Compound	Symmetry	Functional	Mean Na–neighbor distance (4 nearest neighbors) [Å]
monoclinic Na2In2Se3Te	C2, No. 5	HSE06	2.952